DFT results

AlInN2 in P4/mmm
functional: r2SCAN
volume: 11 Å3/atom